DFT results

a freestanding (111)-oriented film of cubic HfO2 (P-43m, 5 cation layers thick) (at +1.5% biaxial strain, bare, held to its symmetry) was studied in r2SCAN+rVV10 (remark: not checked against measurements; keeps its phase only while its symmetry is held), where its CN_eff (cation layer 1 from the polarization's positive face) equals 6.3, its CN_eff (cation layer 2 from the polarization's positive face) equals 7.2, its CN_eff (cation layer 3 from the polarization's positive face) equals 7.2, its CN_eff (cation layer 4 from the polarization's positive face) equals 7.3 and its CN_eff (cation layer 5 from the polarization's positive face) equals 6.3.
Within r2SCAN+rVV10, a free-standing (101) film of 8 cation layers cut from polar orthorhombic (Pca21) ZrO2 (polar axis c, in-plane lattice relaxed, with areas as cut, bare, faces named by its polarization as cut) (remark: not checked against measurements; the film left that phase as it relaxed, and what it became depends on the search) is found to have a CN_eff (cation layer 1 from the polarization's positive face) of 4.9, a CN_eff (cation layer 2 from the polarization's positive face) of 6.3, a CN_eff (cation layer 3 from the polarization's positive face) of 6.4, a CN_eff (cation layer 4 from the polarization's positive face) of 6.6, a CN_eff (cation layer 5 from the polarization's positive face) of 6.0 and a CN_eff (cation layer 6 from the polarization's positive face) of 7.1.